- α-cristobalite SiO2(101) with 4.9 single silanols per nm², band of the Si-O stretch of OH bonded to Hf and Si (mixed with the motion of the slab's own bonds; one mode per cell) at the reacting site after the step O-HfCl3* + H2S → O-HfCl2(SH)* + HCl (earlier: HfCl4 binds at O-H and loses Cl as HCl), 1.6 nm² cell: r2SCAN+rVV10 (remark: such values missed their lab check in r2SCAN+rVV10; the product may have lower forms) harmonic vibrational wavenumber ν̃ 824 cm-1, ω_harm (D in place of H) 799 cm-1
- β-Si3N4(0001) with OH and NH coverages of 6.0 and 6.0 nm⁻², band of the O-H stretch of hydrogen-bonded OH bonded to Si (9 modes per cell), 1.5 nm² cell: rev-vdW-DF2 (remark: such values missed their lab check in r2SCAN+rVV10) harmonic freq. (intensity-weighted avg.) 3435 cm-1